Simulation summary

the reaction MoO2* → MoO* + O* on Si-terminated Mo3Si(110) precovered with 14.8 Si per nm², 1.35 nm² cell | rev-vdW-DF2 (remark: the layer has a lower arrangement that the search missed; the saddle has no imaginary mode on a rigid slab; the surface itself rearranges; a lower path, on which other bonds change too, may exist; the barrier may be too low, as DFT didn't follow the whole path) | breaking Mo-O bond distance at the TS: 2.96 Å | q_ads(TS), net Bader charge: -1.46 e | ZPE correction to E_a,fwd: -0.01 eV